Calculated properties

We ran revPBE on LiAgTa2Te6 in C2/m and found that its DOS within ~0.4 eV of EF is 0.232 states/eV per atom. We ran DFT (LDA) on the (11-20) AgInTe2 surface in R3m (9.3 Å film) and found that its ionization potential (IP) is 5.14 eV.